With r2SCAN, we obtain for Ag9Cu (P2/m, monoclinic) a mean Ag–neighbor distance (12 nearest neighbors) of 2.880 Å.
Calculations on TaAgPt3 (Cm) with r2SCAN yield a mean Ag–neighbor distance (12 nearest neighbors) of 2.831 Å and a mean Pt–neighbor distance (12 nearest neighbors) of 2.824 Å.
With PBEsol, we obtain for Pd6Cu3AgSb2 (Cm) a mean Ag–neighbor distance (12 nearest neighbors) of 2.782 Å and a mean Cu–neighbor distance (12 nearest neighbors) of 2.747 Å.
With r2SCAN, we obtain for AuAg6In2 (C2/m) a mean Ag–neighbor distance (12 nearest neighbors) of 2.955 Å.
Calculations on PdCu2Ag6 (Immm) with r2SCAN yield a mean Ag–neighbor distance (12 nearest neighbors) of 2.819 Å.
With r2SCAN, we obtain for TiCu2Ag6 (Immm) a mean Ag–neighbor distance (12 nearest neighbors) of 2.836 Å.